{"compound": "single Cu adatom on the Mo(110) surface whose outermost layer is one-quarter Ag", "method": "transition-state theory on RPBE with r2SCAN+rVV10's prefactor", "remark": "not checked against measurements; the added element's arrangement is assumed", "jump rate per path along the easiest diffusion direction at 25 °C [s⁻¹]": 1800, "jump rate per path along the easiest diffusion direction at 100 °C [s⁻¹]": 120000, "jump rate per path along the easiest diffusion direction at 250 °C [s⁻¹]": 1.4e+07, "jump rate per path along the easiest diffusion direction at 400 °C [s⁻¹]": 2e+08}
{"compound": "single Al adatom on a pseudomorphic Al overlayer one atomic layer thick on Ru(0001)", "method": "transition-state theory on PBEsol with r2SCAN+rVV10's prefactor", "remark": "not checked against measurements; the added element's arrangement is assumed", "jump rate per path along the easiest diffusion direction at 25 °C [s⁻¹]": 1.9e+09, "jump rate per path along the easiest diffusion direction at 100 °C [s⁻¹]": 9.9e+09, "jump rate per path along the easiest diffusion direction at 250 °C [s⁻¹]": 6.5e+10, "jump rate per path along the easiest diffusion direction at 400 °C [s⁻¹]": 1.8e+11}
{"compound": "single Co atom adsorbed on Cu(100) at a biaxial strain of −1.5%", "method": "transition-state theory on r2SCAN+rVV10", "remark": "not checked against measurements", "jump rate per path along the easiest diffusion direction at 25 °C [s⁻¹]": 480, "jump rate per path along the easiest diffusion direction at 100 °C [s⁻¹]": 47000, "jump rate per path along the easiest diffusion direction at 250 °C [s⁻¹]": 8.6e+06, "jump rate per path along the easiest diffusion direction at 400 °C [s⁻¹]": 1.5e+08}
{"compound": "a single H adatom on bare TiN(100)", "method": "transition-state theory on rev-vdW-DF2 with r2SCAN+rVV10's prefactor", "remark": "the same calculation in r2SCAN+rVV10 missed its lab check on barriers", "jump rate per path along the easiest diffusion direction at 25 °C [s⁻¹]": 180000, "jump rate per path along the easiest diffusion direction at 100 °C [s⁻¹]": 6.5e+06, "jump rate per path along the easiest diffusion direction at 250 °C [s⁻¹]": 4e+08, "jump rate per path along the easiest diffusion direction at 400 °C [s⁻¹]": 3.9e+09}
{"compound": "single Cu atom adsorbed on a pseudomorphic Ag bilayer on W(110)", "method": "transition-state theory on PBEsol with r2SCAN+rVV10's prefactor", "remark": "not checked against measurements; the added element's arrangement is assumed", "jump rate per path along the easiest diffusion direction at 25 °C [s⁻¹]": 3.4e+06, "jump rate per path along the easiest diffusion direction at 100 °C [s⁻¹]": 5.4e+07, "jump rate per path along the easiest diffusion direction at 250 °C [s⁻¹]": 1.2e+09, "jump rate per path along the easiest diffusion direction at 400 °C [s⁻¹]": 6.9e+09}
{"compound": "a single Ir adatom on Si(111), with one Cl on each top Si atom", "method": "transition-state theory on rev-vdW-DF2 with r2SCAN+rVV10's prefactor", "remark": "the same calculation in r2SCAN+rVV10 missed its lab check on barriers; it lies within the top layers, so is no ordinary adatom; the saddle lies beneath the surface", "jump rate per path along the easiest diffusion direction at 25 °C [s⁻¹]": 5.5e+06, "jump rate per path along the easiest diffusion direction at 100 °C [s⁻¹]": 7.3e+07, "jump rate per path along the easiest diffusion direction at 250 °C [s⁻¹]": 1.4e+09, "jump rate per path along the easiest diffusion direction at 400 °C [s⁻¹]": 7.2e+09}
{"compound": "single Ni adatom on Ni(111) with the in-plane lattice expanded by 1.5% in both directions", "method": "transition-state theory on r2SCAN+rVV10 with RPBE's prefactor", "remark": "not checked against measurements; only a scale, as the barrier is under 3 kT", "jump rate per path along the easiest diffusion direction at 100 °C [s⁻¹]": 1.3e+11, "jump rate per path along the easiest diffusion direction at 250 °C [s⁻¹]": 2.9e+11, "jump rate per path along the easiest diffusion direction at 400 °C [s⁻¹]": 4.6e+11}
{"compound": "a single Cu adatom on Co(0001) with Zn in a quarter of its top layer", "method": "transition-state theory on RPBE", "remark": "not checked against measurements; the added element's arrangement is assumed", "jump rate per path along the easiest diffusion direction at 25 °C [s⁻¹]": 2e+06, "jump rate per path along the easiest diffusion direction at 100 °C [s⁻¹]": 3.1e+07, "jump rate per path along the easiest diffusion direction at 250 °C [s⁻¹]": 7.3e+08, "jump rate per path along the easiest diffusion direction at 400 °C [s⁻¹]": 4.2e+09}